First-principles data

| formula | symmetry | method | remark | energy difference ΔE with respect to the P31m arrangement having 67% dissimilar-atom pairs [meV per atom] |
|---|---|---|---|---|
| Al₃Ga₃As₂PSb₃ | P31c, no. 159 | PBE+D3(BJ) | doubtful: it includes the strain energy of another functional's geometry | 1.040 |